Simulation summary

compound	space group	case	theory	remark	formation energy from the elements [eV atom⁻¹]
Pt2 Se6 V1	-	ultrathin sheet	DFT (PBE)	-	-0.41
Ba2Si3C	R32	-	rSCAN	doubtful: it includes the strain energy of another functional's geometry	-0.03
C1 Ge1 Ta2	#156	-	SevenNet-l3i5 (machine-learned potential)	-	0.04
cubic SrSnO3	Pm-3m	-	DFT-LDA	-	-2.55
Ge1 O4 Sn1	#150	-	r2SCAN meta-GGA	-	-1.55
Ba3ZrSn2O9	P4/mmm	-	SevenNet-l3i5 (machine-learned potential)	-	-2.54
B1 O7 Sr3 V1	#186	-	PBE+U	-	-3.01
As3 Ba2 P1 Pd4	#99	-	DFT (PBE)	-	-0.76
Co1 Mn1 Os1 Si1	#216	-	r2SCAN meta-GGA	-	-0.37
CoNiSi4	R-3m	-	DFT (PBEsol)	-	-0.53
In3 S1 Se2	-	ultrathin sheet	SevenNet-0 (machine-learned potential)	-	-0.53
SnSi3Ge4	I212121	-	r2SCAN meta-GGA	-	0.05
Mg1 O5 Zn4	#166	-	DFT (PBEsol)	-	-1.76
C5 Ge2 Nb3 Si4	#8	-	MACE-MPA-0 (machine-learned potential)	-	0.05
C2 Si1 Zr1	#123	-	PW91	-	0.23
Al8 Co1 Cu3	#5	-	SevenNet-0 (machine-learned potential)	-	-0.27
Ba2LaAu3O7	Pmmm	-	MACE-MPA-0 (machine-learned potential)	-	-1.63
Cr1 N4 Ti3	#12	-	r2SCAN meta-GGA	doubtful: it includes the strain energy of another functional's geometry	-1.62
ScGa2AlN4	P-42m	-	PET-OMat-S (machine-learned potential)	-	-0.96
Co2 Pd1 Si6	#71	-	DFT-LDA	-	-0.51
Ba1 O9 Sn3 Sr2	#123	-	MACE-MPA-0+D3(BJ) (machine-learned potential)	-	-2.47
Al2 Cl1 P1	#187	-	DFT (PBE)	doubtful: it includes the strain energy of another functional's geometry	-0.22
Cr1 K1 O3 Rb1	#64	-	PBE+U	-	-1.99
Bi1 O6 Pb2 Ta1	#148	-	RPBE	doubtful: it includes the strain energy of another functional's geometry	-1.59